{"compound": "chalcopyrite ZnSiAs2", "space_group": "I-42d", "system": "Co substituting for Zn, 1 in 8", "method": "DFT (PBEsol)", "net μ_spin per cell [Bohr magnetons]": 2.927, "maximum atom-resolved spin moment [Bohr magnetons]": 1.809}
{"compound": "In3RhCa3Ge2", "space_group": "No. 189", "system": "(10-10) surface plane, 19.0 Å film", "method": "DFT (PBEsol)", "surface energy γ [J m⁻²]": 1.0}
{"compound": "ordered Sn0.5Ge0.5Se2", "space_group": "No. 112", "system": "(101) surface plane, 5.0 Å film", "method": "r2SCAN meta-GGA", "surface energy γ [J m⁻²]": 0.1}
{"compound": "La3ZnO", "space_group": "Imma", "system": "neutral C interstitial, 30-atom cell", "method": "r²SCAN+rVV10", "remark": "doubtful: the cell, or its vacuum, may be too small for this result", "DOS within ~0.4 eV of EF [states/eV per atom]": 0.656}